Simulation summary

| compound | system | theory | contribution of chlorine 3p atomic orbitals to the molecular orbital holding the excess electron in the dissociated anion [%] | contribution of nitrogen 2p atomic orbitals to the molecular orbital holding the excess electron in the dissociated anion [%] | rms radius of the added electron's orbital after fragmentation of the anion [Å] |
|---|---|---|---|---|---|
| gaseous NHCl2 | name: dichloroamine | ωB97M-V//ωB97X-D3(BJ) | 88 | 11 | 1.7 |
| gaseous NH2Cl | name: chloroamine | ωB97M-V//ωB97X-D3(BJ) | 93 | 6 | 1.5 |